PET-OMat-S (machine-learned potential) gives FeRh4AuGa2 (space group P4/mmm) (remark: doubtful: it relaxed to a cell whose proportions differ from the given one's by over 8%) a volume of 14 Å³ per atom. DFT-r2SCAN predicts that RhGeTe (001) (space group Pbca) (11.5 Å film) has a mean distance to the nearest neighbour of 2.485 Å, a distance between the film's outermost nuclei of 9.957 Å and a shortest distance between two atoms of 2.355 Å. DFT-PBEsol predicts that NbVMoSi (space group Ama2) has a volume of 14 Å³ per atom. WC predicts that Cs2TaBr6 (0001) (space group P-3m1) (18.8 Å film) has a density of states within about 0.2 eV of the Fermi level of 1.012 states/eV per atom.